Computed values

We ran LAK on r2SCAN geometries on Si (Fd-3m) with Se on 3.12% of the Si sites (1.5×10²¹ cm⁻³) (periodic array of neutral dopants, at the undoped r2SCAN lattice, no spin-orbit coupling) (remark: not checked against measurements; its carriers are neither clearly free nor bound) and found that its calculated VBM-referenced mean energy of the in-gap impurity band (IB) is 1.19 eV, its calculated onset of the in-gap impurity band (VBM set to zero) is 0.65 eV, its calculated top of the impurity band in the band gap, measured from the valence band maximum is 1.41 eV, its electron occupancy of the impurity band in the bandgap is 97 %, its dopant (Se) contribution to the in-gap defect band is 15 % and its contribution from the neighbours of Se to the impurity band in the band gap is 39 %.
We ran LAK on r2SCAN geometries on the P6₃mc phase of GaN with 1.39% of its nitrogen atoms replaced by fluorine (6.1×10²⁰ cm⁻³) (periodic array of neutral dopants, at the undoped r2SCAN lattice, site symmetry m, no spin-orbit coupling) (remark: not checked against measurements; another form is close in energy, and other methods may prefer it) and found that its calculated VBM-referenced mean energy of the in-gap impurity band (IB) is 1.38 eV, its calculated onset of the in-gap impurity band (VBM set to zero) is 1.24 eV, its calculated top of the impurity band in the band gap, measured from the valence band maximum is 1.42 eV, its electron occupancy of the impurity band in the bandgap is 100 %, its dopant (F) contribution to the in-gap defect band is 8 % and its contribution from the neighbours of F to the impurity band in the band gap is 42 %.